Task: estimate the transition-state theory on r2SCAN+rVV10 result for the reaction O-H* + GeH4 → O-GeH3* + H2 on amorphous SiO2 surface with an OH density of 4.1 nm⁻² (surface cell area 1.45 nm², p = 10 Pa) (remark: this method missed its lab check on sticking probabilities; one patch of a glass that a learned potential made; the adsorbed and transition states count from slightly different forms of the surface; the slab has a lower form).
Answer: base-10 logarithm of the per-site net rate in s⁻¹ at 150 °C, assuming no competing reactions -15.7, base-10 logarithm of the per-site net rate in s⁻¹ at 250 °C, assuming no competing reactions -12.5, base-10 logarithm of the per-site net rate in s⁻¹ at 350 °C, assuming no competing reactions -10.3 and base-10 logarithm of the per-site net rate in s⁻¹ at 450 °C, assuming no competing reactions -8.6

Q: What does transition-state theory on rev-vdW-DF2//r2SCAN+rVV10 give for the reaction O-H* + MoO2Cl2 → O-MoO2Cl* + HCl at a full inhibitor layer of iodoethane (bound by EtI + H* → C2H5* + HI; 4.5 per nm²) on amorphous Al2O3 with 7.2 OH per nm² (1.11 nm² cell, gas at 10 Pa) (remark: not checked against measurements; a higher saddle may lie on the way; an unconfirmed saddle; one patch of a glass that a learned potential made; the separated products may be too high; the slab has a lower form; with estimated vibrations)?
A: The base-10 logarithm of the per-site net rate in s⁻¹ at 250 °C, assuming no competing reactions is 1.9, the base-10 logarithm of the per-site net rate in s⁻¹ at 400 °C, assuming no competing reactions is 1.3 and the base-10 logarithm of the per-site net rate in s⁻¹ at 550 °C, assuming no competing reactions is 0.9.

Task: estimate the transition-state theory on optB88-vdW//r2SCAN+rVV10 result for the reaction O-[C5H13O2Si]* + Hf(OtBu)4 → O-Hf(OtBu)3* + [C5H13O2Si]OtBu* (Hf(OtBu)4 = tetrakis(tert-butoxo)hafnium) at a full inhibitor layer of trimethoxy(propyl)silane (bound by Si(nPr)(OMe)3 + H* → SiC5H13O2* + CH4O; 2.5 per nm²) on amorphous HfO2 with 6.7 OH per nm² (1.19 nm² cell, gas at 10 Pa) (remark: not checked against measurements; a higher saddle may lie on the way; an unconfirmed saddle; crowded by its periodic images; one patch of a glass that a learned potential made; other bonds change too; the product can fall back, so it assumes a further step that takes 1 s; with estimated vibrations).
Answer: base-10 logarithm of the per-site net rate in s⁻¹ at 150 °C, assuming no competing reactions -32.1, base-10 logarithm of the per-site net rate in s⁻¹ at 250 °C, assuming no competing reactions -30.0 and base-10 logarithm of the per-site net rate in s⁻¹ at 350 °C, assuming no competing reactions -28.6

Task: estimate the transition-state theory on optB88-vdW//r2SCAN+rVV10 result for the reaction SiMe2(C2H4CF3)(NMe2) → SiMe2(C2H4CF3)* + NMe2* (SiMe2(C2H4CF3)(NMe2) = (dimethylamino)dimethyl(3,3,3-trifluoropropyl)silane) on bare Ru(0001) (1.01 nm² cell, gas at 10 Pa) (remark: r2SCAN+rVV10 missed its lab check on sticking probabilities; crowded by its periodic images; the product can fall back, so it assumes a further step that takes 1 s; with estimated vibrations).
Answer: base-10 logarithm of the per-site net rate in s⁻¹ at 150 °C, assuming no competing reactions -1.1, base-10 logarithm of the per-site net rate in s⁻¹ at 250 °C, assuming no competing reactions -1.3, base-10 logarithm of the per-site net rate in s⁻¹ at 350 °C, assuming no competing reactions -2.0 and base-10 logarithm of the per-site net rate in s⁻¹ at 450 °C, assuming no competing reactions -3.9

Q: What does transition-state theory on optB88-vdW//r2SCAN+rVV10 give for the reaction MoO2Cl2 → MoO2Cl* + Cl* at a full inhibitor layer of acetylacetone (enol) (bound by Hacac → C5H7O2* + ½ H2; 2.7 per nm²) on bare (111) face of copper (surface cell area 1.48 nm², p = 10 Pa) (remark: not checked against measurements; from a constrained structure, not a true saddle; the adsorbed precursor is ionized, so this holds only at about one per cell; the inhibitors move aside, over an unknown barrier; the product can fall back, so it assumes a further step that takes 1 s; the top may be a constrained point on the way into the layer; with estimated vibrations)?
A: The base-10 logarithm of the per-site net rate in s⁻¹ at 250 °C, assuming no competing reactions is 0.6, the base-10 logarithm of the per-site net rate in s⁻¹ at 400 °C, assuming no competing reactions is -2.4 and the base-10 logarithm of the per-site net rate in s⁻¹ at 550 °C, assuming no competing reactions is -4.3.

Q: What does transition-state theory on optB88-vdW//r2SCAN+rVV10 give for the reaction N-H* + HfCp(NMe2)3 → N-Hf(C5H5)(NMe2)2* + HNMe2 (HfCp(NMe2)3 = (cyclopentadienyl)tris(dimethylamido)hafnium) on amorphous Si3N4 bearing 4.3 fluorine atoms and 4.3 NH groups per square nanometer (surface cell area 1.16 nm², p = 10 Pa) (remark: r2SCAN+rVV10 missed its lab check on sticking probabilities; crowded by its periodic images; its edge-sharing tetrahedra may be unusually reactive; one patch of a glass that a learned potential made; other bonds change too; the adsorbed molecule has a nearly broken bond; the slab has a lower form)?
A: The base-10 logarithm of the per-site net rate in s⁻¹ at 150 °C, assuming no competing reactions is -0.3, the base-10 logarithm of the per-site net rate in s⁻¹ at 250 °C, assuming no competing reactions is -1.4, the base-10 logarithm of the per-site net rate in s⁻¹ at 350 °C, assuming no competing reactions is -2.1 and the base-10 logarithm of the per-site net rate in s⁻¹ at 450 °C, assuming no competing reactions is -2.6.

Q: What does transition-state theory on optB88-vdW//r2SCAN+rVV10 give for the reaction [O]* + Ru(tmm)(CO)3 → [O]Ru(tmm)(CO)2* + CO (Ru(tmm)(CO)3 = tricarbonyl(trimethylenemethane)ruthenium) at a full inhibitor layer of acetic acid (bound by AcOH → C2H3O* + O* + ½ H2; 3.9 per nm²), less one molecule per cell, on bare (110) face of molybdenum (surface cell area 1.54 nm², p = 10 Pa) (remark: not checked against measurements; from a constrained structure, not a true saddle; the product can fall back, so it assumes a further step that takes 1 s; the top may be a constrained point on the way into the layer; with estimated vibrations)?
A: The base-10 logarithm of the per-site net rate in s⁻¹ at 150 °C, assuming no competing reactions is -3.3, the base-10 logarithm of the per-site net rate in s⁻¹ at 250 °C, assuming no competing reactions is -4.4 and the base-10 logarithm of the per-site net rate in s⁻¹ at 350 °C, assuming no competing reactions is -4.3.

Q: What does transition-state theory on optB88-vdW//r2SCAN+rVV10 give for the reaction MoO2Cl2 → MoO2Cl* + Cl* at a full inhibitor layer of dichlorodimethylsilane (bound by SiMe2Cl2 → SiC2H6* + 2 Cl*; 2.0 per nm²), less one molecule per cell, on bare W(110) (1.48 nm² cell, gas at 10 Pa) (remark: not checked against measurements; the product can fall back, so it assumes a further step that takes 1 s; with estimated vibrations)?
A: The base-10 logarithm of the per-site net rate in s⁻¹ at 250 °C, assuming no competing reactions is -2.1, the base-10 logarithm of the per-site net rate in s⁻¹ at 400 °C, assuming no competing reactions is -1.7 and the base-10 logarithm of the per-site net rate in s⁻¹ at 550 °C, assuming no competing reactions is -1.4.

Task: estimate the transition-state theory on optB88-vdW//r2SCAN+rVV10 result for the reaction Cl* + Ge2H6 → H* + GeH2(GeH3)Cl on Si0.5Ge0.5(100)(2×1) at 1 ML Cl coverage (one Cl on each dimer atom) (surface cell area 1.22 nm², p = 10 Pa) (remark: r2SCAN+rVV10 missed its lab check on sticking probabilities; a lower path may exist; a lower, reacted state exists; one random arrangement of the alloy).
Answer: base-10 logarithm of the per-site net rate in s⁻¹ at 150 °C, assuming no competing reactions -11.4, base-10 logarithm of the per-site net rate in s⁻¹ at 250 °C, assuming no competing reactions -9.2, base-10 logarithm of the per-site net rate in s⁻¹ at 350 °C, assuming no competing reactions -7.6 and base-10 logarithm of the per-site net rate in s⁻¹ at 450 °C, assuming no competing reactions -6.5